Calculated properties

formula	symmetry	method	result
SrMgO4	P21/c	PBEsol	crystallographic density D_x 4.091 g/cm^3; ⟨d_NN⟩ 1.736 angstrom; lattice constant a 5.143 angstrom; cell parameter along the b axis 4.937 angstrom; lattice constant c 5.628 angstrom; ∠(a, c) of the conventional cell 91.85 degrees
KCrSbAsS7	P1	PBEsol	crystallographic density D_x 3.117 g/cm^3; ⟨d_NN⟩ 2.359 angstrom; lattice constant a 6.314 angstrom; cell parameter along the b axis 6.616 angstrom; lattice constant c 6.660 angstrom; mean nearest-neighbour (NN) distance of arsenic for a coordination number of 4 2.203 angstrom